Simulation summary

At the CCSD(T)//ωB97X-D3(BJ) level, the gas-phase ion-pair formation e⁻ + SiH3(CH2SiMe3) → SiH3⁻ + CH2SiMe3⁺ (rearranged) + e⁻ (remark: not checked against measurements) shows a 0 K thermochemical limit for the reaction of 8.89 eV.

According to PBE0-D3(BJ)//ωB97X-D3(BJ), the reaction TaCl4(NH2)(g) + e⁻ → TaCl4(g) + NH2⁻(g) (remark: not checked against measurements) has a 0 K thermochemical limit for the reaction of 3.04 eV.

According to r²SCAN-D4//ωB97X-D3(BJ), dissociative ionization of gaseous FeCl3 into FeCl2 + Cl⁺ + 2 e⁻ by electron impact (remark: not checked against measurements) has a 0 K thermochemical limit for the reaction of 15.96 eV.

At the r²SCAN-D4//ωB97X-D3(BJ) level, the gas-phase ion-pair formation e⁻ + GeCl(NMe2) → Ge(NMe2)⁺ + Cl⁻ + e⁻ (remark: not checked against measurements) shows a 0 K thermochemical limit for the reaction of 7.21 eV.

According to ωB97M-V//ωB97X-D3(BJ), the gas-phase ion-pair dissociation e⁻ + TeOF3 → TeF3⁺ + O⁻ + e⁻ (remark: not checked against measurements) has a 0 K thermochemical limit for the reaction of 9.94 eV.

According to r²SCAN-D4//ωB97X-D3(BJ), the process e⁻ + SiO(OH) → SiO⁻ + OH (DEA, gas phase) (remark: not checked against measurements) has a 0 K thermochemical limit for the reaction of 2.55 eV.

At the B2GP-PLYP-D3(BJ)//ωB97X-D3(BJ) level, the gas-phase ion-pair formation e⁻ + InCl2(NHtBu) → InCl(NHtBu)⁺ + Cl⁻ + e⁻ (remark: not checked against measurements) shows a 0 K thermochemical limit for the reaction of 7.23 eV.

At the B2GP-PLYP-D3(BJ)//ωB97X-D3(BJ) level, the gas-phase dissociative ionization e⁻ + HfCp2H2 → HfCpH2 + Cp⁺ + 2 e⁻ (remark: not checked against measurements) shows a 0 K thermochemical limit for the reaction of 13.27 eV.